DFT results

Calculations on a single added water, H₂O or 2OH, in amorphous Ga–Zn–O (Ga:Zn = 1:2 at.) (charge 0, as two hydroxyls, with O bonded to Ga at 1.90 Å, Zn at 2.03 Å, Zn at 2.44 Å, and O bonded to Zn at 1.99 Å, Zn at 2.05 Å, Zn at 2.36 Å) with r²SCAN (remark: a learned potential made the glass) yield a highest harmonic frequency from a partial Hessian of the defect atoms only of 3615 cm-1 and an average Bader charge of those O atoms of -1.29 e.

With r²SCAN, we obtain for one Cl atom replacing one O atom in amorphous In-Ga-Zn oxide (In:Ga:Zn atomic ratio 4:1:1) (charge +1, as a chloride ion, with Cl bonded to Zn at 2.68 Å, In at 2.71 Å, In at 2.73 Å) (remark: a learned potential made the glass) a highest harmonic frequency from a partial Hessian of the defect atoms only of 213 cm-1 and a Bader charge on that Cl atom of -0.70 e.

Calculations on amorphous gallium zinc oxide (1:1 Ga:Zn) with one O replaced by F (charge -1, as a fluoride ion, with two electrons trapped near it, with F bonded to Zn at 2.03 Å, Zn at 2.09 Å, Ga at 2.13 Å) with r²SCAN (remark: a learned potential made the glass) yield a highest harmonic frequency from a partial Hessian of the defect atoms only of 368 cm-1 and a Bader charge on that F atom of -0.80 e.

With r²SCAN, we obtain for an interstitially incorporated O2 molecule in amorphous indium-zinc oxide (In:Zn molar ratio of 1:1) (charge 0, as a triplet O2 molecule, with O bonded to In at 2.58 Å, and O bonded to Zn at 2.19 Å) (remark: a learned potential made the glass) a highest harmonic frequency from a partial Hessian of the defect atoms only of 1342 cm-1 and an average Bader charge of those O atoms of -0.16 e.

Calculations on amorphous gallium zinc oxide (5:1 Ga:Zn) with one O replaced by Cl (charge +1, as a chloride ion, with Cl bonded to Ga at 2.31 Å, Ga at 2.43 Å, Zn at 2.48 Å) with r²SCAN (remark: a learned potential made the glass) yield a highest harmonic frequency from a partial Hessian of the defect atoms only of 317 cm-1 and a Bader charge on that Cl atom of -0.65 e.

With r²SCAN, we obtain for one F atom replacing one O atom in amorphous In-Ga-Zn oxide (In:Ga:Zn atomic ratio 2:1:3) (charge +1, as a fluoride ion, with F bonded to Zn at 2.04 Å, Zn at 2.12 Å, In at 2.19 Å) (remark: a learned potential made the glass) a highest harmonic frequency from a partial Hessian of the defect atoms only of 370 cm-1 and a Bader charge on that F atom of -0.80 e.

Calculations on amorphous indium gallium oxide (3:1 In:Ga) with one O replaced by F (charge +1, as a fluoride ion, with F bonded to Ga at 1.89 Å, In at 2.23 Å, In at 2.49 Å) with r²SCAN (remark: a learned potential made the glass) yield a highest harmonic frequency from a partial Hessian of the defect atoms only of 428 cm-1 and a Bader charge on that F atom of -0.79 e.